1. zirconium diboride (P6/mmm, no. 191), 1/3[11-2-3](01-11) slip, interplanar spacing 1.45 Å at the slip plane: RPBE on r2SCAN geometries (remark: not checked against measurements) unstable stacking energy, atoms relaxed only perpendicular to the fault plane 4107 mJ/m²
2. hafnium (P63/mmc, no. 194), 1/3[-1-123](11-22) slip: PBEsol on r2SCAN geometries (remark: not checked against measurements) unstable stacking energy, atoms relaxed laterally as well as along the fault normal 935 mJ/m²
3. indium antimonide (F-43m, no. 216), 1/2[110](001) slip, interplanar spacing 1.64 Å at the slip plane: DFT (r2SCAN) (remark: not checked against measurements) unstable stacking energy, atoms relaxed only perpendicular to the fault plane 1240 mJ/m², fractional slip displacement at the energy maximum, relaxed only along the plane normal 0.5, theoretical shear strength from the maximum slope of the γ-surface slip path, with relaxation only perpendicular to the slip plane 9.73 GPa
4. BN (P63mc), slip by 1/3[2-1-10] on (0001), in the shuffle set: HSE06 on r2SCAN geometries (remark: not checked against measurements) unstable stacking energy, atoms relaxed laterally as well as along the fault normal 7351 mJ/m²